First-principles data

formula  theory  remark  formation energy referenced to solid Al and gas-phase HF and H2 [eV]
AlF2 on the (0001) surface of ruthenium  optB88-vdW//rev-vdW-DF2  the same calculation in rev-vdW-DF2 missed its lab check  -4.26